First-principles data

In₂AlGaO₆ in R3; HSE (remark: doubtful: it includes the strain energy of another functional's geometry); enthalpy of mixing ΔH_mix from the R3 end members InAlO₃ and InGaO₃: 10.44 meV/atom